DFT results

| formula | space group | system | functional | result |
|---|---|---|---|---|
| calcium metavanadate (CaV2O6) | C2/m, no. 12 | face: (2 0 -1), atoms: as cut | a search for surface states (r²SCAN) | calculated gap at the face 2.76 eV |
| Au2CdSn | P2_1/m, no. 11 | (011) surface | r²SCAN | work function 4.32 eV |
| Pr2NiZn | P21/m | - | r²SCAN | mean energy of a set of vacancies 1.06 eV |
| HfN3Zr2 | P-3m1, no. 164 | - | GGA-PBEsol | shear modulus 164 GPa; Young's modulus 409 GPa |
| AgCd2GaSe2S2 | Cm | - | r²SCAN+rVV10 | shear modulus 15 GPa; Young's modulus 41 GPa |
| antiperovskite NSbSr3 | - | Ag interstitial defect | the study of a defect (r²SCAN, against HSE06's band edges) | defect's formation energy in mid-gap, under the growth that favours it 1.88 eV; mid-gap cost of interstitial Ag from its element 1.86 eV |
| Ag2Ba3S4 | C2/c, no. 15 | - | HSE | calculated band gap 2.93 eV |
| alpha-germanium telluride | R3m, no. 160 | - | HSE | calculated least direct gap 0.97 eV |